Calculated properties

At the r2SCAN meta-GGA level, orthorhombic AlGaFe6 (space group Cmmm) shows a K_0 of 172 GPa.
At the r2SCAN+rVV10 level, monoclinic HfAgRbTe3 (space group P2_1/m) shows a K_0 of 28 GPa.
According to r2SCAN+rVV10, Ba2SbBr (space group R-3m) has a K_0 of 24 GPa.
At the r2SCAN meta-GGA level, monoclinic InAu4Ag (space group C2/m) shows a K_0 of 128 GPa.
At the r2SCAN meta-GGA level, rhombohedral Sc3Se4 (space group R-3m) shows a K_0 of 32 GPa.
According to r2SCAN meta-GGA, hexagonal AgTi2C (space group P6_3/mmc) has a K_0 of 132 GPa.
At the r2SCAN meta-GGA level, tetragonal CuPd4Fe3 (space group P4/mmm) shows a K_0 of 177 GPa.
At the r2SCAN meta-GGA level, orthorhombic Y2Te3 (space group Fddd) shows a K_0 of 33 GPa.
According to r2SCAN meta-GGA, monoclinic SrGeSe2 (space group P2_1/c) has a K_0 of 18 GPa.
At the r2SCAN meta-GGA level, orthorhombic Ru2Co5Si (space group Pbam) shows a K_0 of 212 GPa.
At the r2SCAN+rVV10 level, rhombohedral In3PTe3 (space group R3m) shows a K_0 of 35 GPa.
According to r2SCAN+rVV10, cubic ScLa3O (space group Pm-3m) has a K_0 of 60 GPa.
According to r2SCAN meta-GGA, Y4AsS2 (space group Cmcm) has a K_0 of 84 GPa.
At the r2SCAN+U level, monoclinic Ba2MnO6H6 (space group P2_1/c) shows a K_0 of 44 GPa.
At the r2SCAN meta-GGA level, Sc3NbO (space group Pm-3m) shows a K_0 of 106 GPa.
According to DFT (PBEsol), Zr3TiN4 (space group R-3m) has a K_0 of 273 GPa.